monoclinic GaSc2N3 (C2/m)
functional: PBE
calculated energy band gap: 0.85 eV

orthorhombic ordered Sn0.5Si0.5O2 (C2221), ε_biax = +1% in the (001) plane
functional: B3LYP
calculated energy band gap: 5.07 eV